Within rev-vdW-DF2, GaB2N2As in Fmm2 is found to have a calculated band-gap energy of 0.68 eV.